At the HSE06 hybrid DFT level, ZnWO4 (zinc tungstate) (space group P21/c) shows a shortest interatomic distance d_min of 1.845 angstrom.

According to DFT (PBEsol), FePdSb4 (space group P21/c) has a shortest interatomic distance d_min of 2.465 angstrom.

At the DFT (PBEsol) level, PbS (lead sulfide) (space group P21/m) shows a shortest interatomic distance d_min of 2.697 angstrom.

At the r2SCAN meta-GGA level, BaCoTe2O8 (space group C2/m) shows a shortest interatomic distance d_min of 1.824 angstrom.

At the HSE06 hybrid DFT level, Zr2N2O (space group C2/m) shows a shortest interatomic distance d_min of 2.063 angstrom.

At the r2SCAN meta-GGA level, CoTi2S4 (space group C2/m) shows a shortest interatomic distance d_min of 2.300 angstrom.

According to r2SCAN meta-GGA, Y2Rh2Zn (space group C2/c) has a shortest interatomic distance d_min of 2.562 angstrom.

At the r2SCAN meta-GGA level, Ti2W2C3 (space group C2/m) shows a shortest interatomic distance d_min of 2.096 angstrom.

At the r2SCAN meta-GGA level, Hf2Ta2C3 (space group C2/m) shows a shortest interatomic distance d_min of 2.160 angstrom.

At the DFT (PBEsol) level, Fe2Pt2Ni3 (space group C2/m) shows a shortest interatomic distance d_min of 2.527 angstrom.

According to r2SCAN meta-GGA, Ca2Ir2GaAl (space group C2/c) has a shortest interatomic distance d_min of 2.487 angstrom.

At the r2SCAN meta-GGA level, Pt5Cu (space group C2/m) shows a shortest interatomic distance d_min of 2.694 angstrom.